[r²SCAN+rVV10] AgC5O3NH4S in C2: electrons per atom (filled shells, N 2p) = 3.6, band centre from the valence band top (filled shells, N 2p) = -5.35 eV, electrons per atom (filled shells, H 1s) = 0.7, band centre from the valence band top (filled shells, H 1s) = -6.61 eV, electrons per atom (filled shells, S 3p) = 1.3, band centre from the valence band top (filled shells, S 3p) = -6.93 eV
[r²SCAN+rVV10] CsAgThS3 in Cmcm: electrons per atom (filled shells, Cs 5p) = 6.0, band centre from the valence band top (filled shells, Cs 5p) = -7.57 eV, electrons per atom (filled shells, Ag 4d) = 9.8, band centre from the valence band top (filled shells, Ag 4d) = -3.34 eV, electrons per atom (filled shells, Th 6d) = 2.3, electrons per atom (filled shells, Th 5f) = 0.7
[r2SCAN] ScRhGa4 in Cmcm: electrons per atom (filled shells, Ga 4p) = 2.1, band centre from the Fermi level (filled shells, Ga 4p) = -3.74 eV
[r2SCAN] CrB in Cmcm: electrons per atom (filled shells, Cr 3d) = 5.1, band centre from the Fermi level (filled shells, Cr 3d) = -2.90 eV, electrons per atom (filled shells, B 2p) = 2.5, band centre from the Fermi level (filled shells, B 2p) = -5.37 eV
[r²SCAN+rVV10] RbAgPaTe3 in Cmcm: electrons per atom (filled shells, Rb 4p) = 6.0, band centre from the valence band top (filled shells, Rb 4p) = -11.74 eV, electrons per atom (filled shells, Ag 4d) = 9.8, band centre from the valence band top (filled shells, Ag 4d) = -4.67 eV, electrons per atom (filled shells, Pa 6d) = 2.6, electrons per atom (filled shells, Pa 5f) = 1.9
[r2SCAN] Na4Ag3BaF12 in Im-3: electrons per atom (filled shells, Ag 4d) = 9.3, band centre from the valence band top (filled shells, Ag 4d) = -2.53 eV, electrons per atom (filled shells, Ba 5p) = 5.9, band centre from the valence band top (filled shells, Ba 5p) = -10.21 eV, electrons per atom (filled shells, F 2p) = 5.7, band centre from the valence band top (filled shells, F 2p) = -2.74 eV
[r2SCAN] Am6ZrO12 in R-3: electrons per atom (filled shells, O 2p) = 4.7, band centre from the Fermi level (filled shells, O 2p) = -3.92 eV
[r²SCAN+rVV10] Sr3PdAs2 in Pnma: electrons per atom (filled shells, Pd 4d) = 9.6, band centre from the valence band top (filled shells, Pd 4d) = -2.81 eV, electrons per atom (filled shells, As 4s) = 1.8, band centre from the valence band top (filled shells, As 4s) = -10.30 eV, electrons per atom (filled shells, As 4p) = 4.7, band centre from the valence band top (filled shells, As 4p) = -2.16 eV
[r²SCAN+rVV10] C4H4N4O in P21/c: electrons per atom (filled shells, C 2p) = 2.6, band centre from the valence band top (filled shells, C 2p) = -5.62 eV, electrons per atom (filled shells, H 1s) = 0.6, band centre from the valence band top (filled shells, H 1s) = -5.93 eV, electrons per atom (filled shells, O 2p) = 4.4, band centre from the valence band top (filled shells, O 2p) = -3.64 eV
[r²SCAN+rVV10] C7H6N2S3 in P21/c: electrons per atom (filled shells, S 3p) = 3.9, band centre from the valence band top (filled shells, S 3p) = -3.95 eV
[r²SCAN+U] CaMn2O4 in Cmcm: electrons per atom (filled shells, Mn 3d) = 4.9, band centre from the valence band top (filled shells, Mn 3d) = -4.30 eV, electrons per atom (filled shells, O 2p) = 5.2, band centre from the valence band top (filled shells, O 2p) = -3.94 eV
[r2SCAN] K3TlSc2O6 in C2/m: electrons per atom (filled shells, Sc 3d) = 1.2, band centre from the valence band top (filled shells, Sc 3d) = -1.94 eV, electrons per atom (filled shells, O 2p) = 5.1, band centre from the valence band top (filled shells, O 2p) = -1.39 eV
[r²SCAN+rVV10] C9H9NO5S in P-1: electrons per atom (filled shells, C 2p) = 2.8, band centre from the valence band top (filled shells, C 2p) = -4.80 eV, electrons per atom (filled shells, H 1s) = 0.6, band centre from the valence band top (filled shells, H 1s) = -5.90 eV, electrons per atom (filled shells, O 2p) = 4.8, band centre from the valence band top (filled shells, O 2p) = -3.19 eV
[r2SCAN] Bi2TiO5 in C2/c: electrons per atom (filled shells, O 2p) = 5.0, band centre from the valence band top (filled shells, O 2p) = -2.52 eV
[r²SCAN+rVV10] Fr5CuSb2 in R-3m: electrons per atom (filled shells, Cu 3d) = 9.8, band centre from the valence band top (filled shells, Cu 3d) = -1.93 eV, electrons per atom (filled shells, Sb 5s) = 1.8, band centre from the valence band top (filled shells, Sb 5s) = -7.88 eV, electrons per atom (filled shells, Sb 5p) = 4.7, band centre from the valence band top (filled shells, Sb 5p) = -0.95 eV
[r2SCAN] ZrTi2Pd4As4 in Pm: electrons per atom (filled shells, Zr 4d) = 3.1, band centre from the Fermi level (filled shells, Zr 4d) = -2.99 eV, electrons per atom (filled shells, Ti 3d) = 2.8, band centre from the Fermi level (filled shells, Ti 3d) = -2.17 eV, electrons per atom (filled shells, Pd 4d) = 9.2, band centre from the Fermi level (filled shells, Pd 4d) = -3.74 eV